Simulation summary

ScHf2Nb (Pmm2), -1.5% biaxial strain in the (001) plane by MACE-MPA-0 (machine-learned potential) => energy difference ΔE with respect to the unstrained lattice 4.905 meV atom⁻¹, avg. in-plane stress (+ = tension) -2.423 GPa
GeSi2 (I-4m2), (001) in-plane biaxial strain of -0.5% by Tersoff (force field) => energy difference ΔE with respect to the unstrained lattice 0.488 meV atom⁻¹, avg. in-plane stress (+ = tension) -0.752 GPa
Hf2CN (Pmmn), (100) in-plane biaxial strain of -2.4% by PET-MAD-S 1.6 (machine-learned potential) => energy difference ΔE with respect to the unstrained lattice 21.76 meV atom⁻¹, avg. in-plane stress (+ = tension) -12.43 GPa
Cd6Se5Te (R3), uniaxial strain ∥ [0001]: +2% by DFT (LDA) => energy difference ΔE with respect to the unstrained lattice 2.069 meV atom⁻¹, stress along the uniaxial loading direction (positive for tension) 1.281 GPa
Ba2TiSnO6 (P4/mmm), (001) in-plane biaxial strain of -1.5% by rigid-ion Morse (force field) => energy difference ΔE with respect to the unstrained lattice 5.051 meV atom⁻¹, avg. in-plane stress (+ = tension) -4.118 GPa
hexagonal trisodium antimonide (P63/mmc), (0001) in-plane biaxial strain of +1.6% by DFT-PBEsol => energy difference ΔE with respect to the unstrained lattice 2.511 meV atom⁻¹, avg. in-plane stress (+ = tension) 0.884 GPa
Sc2O3 (scandium(III) oxide) (R-3c), uniaxial strain ∥ [0001]: +1% by CHGNet 0.3.0 (machine-learned potential) => energy difference ΔE with respect to the unstrained lattice 0.489 meV atom⁻¹, stress along the uniaxial loading direction (positive for tension) 1.317 GPa
Mg2CdZnO4 (C2/m), +2% biaxial strain in the (100) plane by CHGNet 0.3.0 (machine-learned potential) => energy difference ΔE with respect to the unstrained lattice 4.393 meV atom⁻¹, avg. in-plane stress (+ = tension) 3.375 GPa
InGa5As6 (Pmm2), shear strain of +4.5% between the [001] and [100] directions by MACE-MPA-0+D3(BJ) (machine-learned potential) => energy difference ΔE with respect to the unstrained lattice 6.729 meV atom⁻¹, shear component of the stress tensor 2.008 GPa
YSc6AlN8 (Pmm2), shear strain of +3% between the [001] and [100] directions by DFT-PBE => energy difference ΔE with respect to the unstrained lattice 3.769 meV atom⁻¹, shear component of the stress tensor 3.483 GPa
MnS2 (manganese disulphide) (Pnnm), (001) in-plane biaxial strain of +3% by SevenNet-l3i5 (machine-learned potential) => energy difference ΔE with respect to the unstrained lattice 12.84 meV atom⁻¹, avg. in-plane stress (+ = tension) 4.516 GPa
Cu7In3 (C2), uniaxial strain ∥ [010]: +1% by PET-OMAD-S (machine-learned potential) => energy difference ΔE with respect to the unstrained lattice 0.309 meV atom⁻¹, stress along the uniaxial loading direction (positive for tension) 0.749 GPa